First-principles data

C2H6NiO6 (P21/c); r2SCAN+U+rVV10; maximum local spin magnetic moment μ<sub>spin</sub> within a sphere 1.73 μ_B; average spin splitting within 1 eV below the valence band maximum 0.013 eV; average spin splitting within 1 eV above the conduction band minimum 0.012 eV; altermagnetic stabilisation energy, min E<sub>other</sub> − min E<sub>AM</sub> 0.2 meV per magnetic atom
YAcBi<sub>2</sub>O<sub>6</sub> (R3); r²SCAN; ΔE<sub>hull</sub> 109 meV per atom; crystal binding energy relative to isolated atoms 5.39 eV atom⁻¹; ρ<sub>calc</sub> 8.14 g/cm3; ΔE<sub>f</sub> with SOC -2.373 eV atom⁻¹
SrNp<sub>2</sub>F<sub>11</sub> (Ibam); r²SCAN; V/N 18 A^3/atom
HfCrSb4 (Cm); r²SCAN; elastic tensor component C<sub>46</sub> 5.5 GPa
CuNbO<sub>3</sub> (C2/m); r²SCAN; elastic tensor component C<sub>11</sub> 100 GPa; elastic tensor component C<sub>12</sub> 30.9 GPa; elastic tensor component C<sub>13</sub> 49.2 GPa; elastic tensor component C<sub>22</sub> 86.0 GPa; elastic tensor component C<sub>23</sub> 34.1 GPa; elastic tensor component C<sub>33</sub> 181 GPa
SnGe<sub>2</sub>Se<sub>3</sub> (P3m1); r2SCAN+rVV10; calculated electronic band gap 0.4 eV
Nb<sub>2</sub>BAs (P6<sub>3</sub>/mmc); r²SCAN; L* 73; CIE a* 3; color parameter b* -1; chroma in the CIE L*a*b* colour space 3
ordered Hf<sub>0.5</sub>Zr<sub>0.5</sub>Si (Amm2); r²SCAN; resistivity–mean free path product along the worst axis 26.2 ×10⁻¹⁶ Ω m²